| Compound | Space group | Case | Method | Remark | Electron effective mass m* [m0] |
|---|---|---|---|---|---|
| CaMgS2 | P4/mmm | - | DFT-PBEsol | - | 0.34 |
| BaI6KRbSn | R3, rhombohedral | - | DFT (r2SCAN) | - | 0.89 |
| Ag2CdSnTe4 | I-42m, tetragonal | - | hybrid DFT (HSE06) | - | 0.07 |
| As5Ga4In | Imm2, orthorhombic | - | HLE16 | - | 0.03 |
| Be4Mg2S5Se | P1, triclinic | - | DFT (r2SCAN) | - | 0.40 |
| Ag2SiTe4Zn | I-4, tetragonal | - | hybrid DFT (HSE06) | - | 0.13 |
| Hg2MgS5Zn2 | R3m, rhombohedral | - | DFT-PBEsol | - | 0.11 |
| As4Mg2PbSi | I-4, tetragonal | - | hybrid DFT (HSE06) | doubtful | 0.33 |
| Cs2Li2MgS4Zn | C222, orthorhombic | - | r2SCAN+D4 | - | 0.31 |
| BaSi4Sr | F-43m, cubic | - | r2SCAN+D3(BJ) | - | 0.16 |
| CsCuC2 | P4/mmm | - | rev-vdW-DF2 | - | 0.45 |
| cadmium metastannate | R-3c, rhombohedral | - | optB86b-vdW | - | 0.16 |
| BaRaSe2 | Pmmm | 3 + 3 superlattice | GAM | doubtful | 0.46 |
| CdSSeSr | R3m, rhombohedral | - | TM | - | 0.18 |
| CaHfSe3 | P-1, triclinic | - | optPBE-vdW | doubtful | 0.35 |
| Ag2FrRbTe2 | P-3m1, trigonal | - | MVS | - | 0.18 |